Calculated properties

DD-PBE0 run on SrMg2S3 (P-3m1, #164) finished: calculated smallest direct gap = 4.173 eV
DFT-HSE06 run on Ti2Sn2Te3SSe4 (P1, #1), +2.4% shear, axes [010] and [001] finished: calculated smallest direct gap = 1.085 eV, energy relative to the unstrained cell = 0.568 meV/atom, shear stress = 0.225 GPa
evGW0@PBEsol run on CdZnGeO4 (Imma, #74) finished: calculated smallest direct gap = 2.136 eV
DFT-HSE06 run on BaAu2O4 (I4_1/a, #88) finished: calculated smallest direct gap = 3.191 eV
HSE06+D3(BJ) run on PdPtSn2S8 (P-1, #2) finished: calculated smallest direct gap = 1.714 eV
DFT-HSE06 run on AgPb2Br5 (C2/c, #15), pressure: 1 GPa finished: calculated smallest direct gap = 3.034 eV
WC run on ZnHfN2 (I-42d, #122) finished: calculated smallest direct gap = 2.599 eV
DFT-r2SCAN run on NbRhSn half-Heusler finished: calculated smallest direct gap = 1.164 eV